Calculated properties

When the reaction O-H* + HfCl4 → O-HfCl3* + HCl at a full inhibitor layer of trimethoxy(propyl)silane (bound by Si(nPr)(OMe)3 + H* → SiC5H13O2* + CH4O; 2.8 per nm²) on amorphous SiO2 with 4.1 OH/nm² (1.45 nm² cell, gas at 10 Pa) is calculated with transition-state theory on HSE06-D3(BJ)//r2SCAN+rVV10 (remark: not checked against measurements; an unconfirmed saddle; one patch of a glass that a learned potential made; the slab has a lower form; with estimated vibrations), the Arrhenius activation energy for reaction from the adsorbed state (250 °C) is 1.07 eV, the log10[k(250 °C)/s⁻¹] for the adsorbed precursor state reacting is 2.8, the log10 of the rate constant of the reverse reaction in s⁻¹ at 250 °C is 10.0 and the decadic logarithm of the reaction probability per incident molecule at 250 °C is -7.2.